First-principles data

Nb5SiAs2 [I4/mcm] was studied in DFT-r2SCAN, where its volume equals 16 Å^3/atom. Within DFT-r2SCAN, CuPt₅Sc₄ [P4/mmm] is found to have a volume of 17 Å^3/atom. CoPd₈Zn₂ [C2/m] was studied in DFT-r2SCAN, where its volume equals 14 Å^3/atom. Within r2SCAN+rVV10, Zr2Sb2S7 [Imm2] is found to have a volume of 26 Å^3/atom.